DFT results

ZrCu₂P₂ (space group P3̄m1, No. 164) (+0.8% isotropic strain within the (0001) plane) was studied in PBEsol, where its DOS near E_F (about ±0.2 eV) equals 0.139 states/eV per atom, its E_strained − E_unstrained equals 1.506 meV atom⁻¹ and its mean in-plane stress σ_∥ (positive = tensile) equals 2.161 GPa.
ZrHfSr₂O₆ (space group I4/m, No. 87) was studied in vdW-DF, where its volume per atom equals 14.5 Å³/atom.
NbZrHfN₃ (space group P3m1, No. 156) (+3.6% isotropic strain within the (101̄0) plane) was studied in PBE, where its lattice constant c equals 16.17 Å, its ρ equals 9.296 g/cm³, its mean nearest-neighbour (NN) spacing equals 2.245 Å, its minimum distance from N to its nearest neighbors equals 2.206 Å, its longest N–neighbour distance in the first coordination sphere equals 2.379 Å and its strain component in the direction normal to (101̄0) equals -2.853 %.
Within PBEsol, TiZrSiGe (space group Pmm2, No. 25) is found to have a volume per atom of 16.5 Å³/atom.
ScBN₂ (space group P4/mmm, No. 123) was studied in WC (remark: doubtful), where its DOS near E_F (about ±0.2 eV) equals 0.168 states/eV per atom.
PtPdS₂ (space group P3̄m1, No. 164) was studied in PBE, where its DOS near E_F (about ±0.2 eV) equals 0.425 states/eV per atom and its avg. Fermi velocity v_F equals 3.543 10⁵ m/s.
IrRuO₄ (space group P2₁/c, No. 14) (-4.5% biaxial strain parallel to (001), zero out-of-plane strain) was studied in MACE-MPA-0 (machine-learned potential), where its E_strained − E_unstrained equals 88.21 meV atom⁻¹ and its mean in-plane stress σ_∥ (positive = tensile) equals -34.43 GPa.
2H-SiC (space group P63mc) (-1.5% biaxial strain in the (0001) plane) was studied in PBE0@PBE, where its calculated bandgap energy equals 3.64 eV. In experiments on unstrained SiC (2H, P63mc), the band gap is 3.2 eV.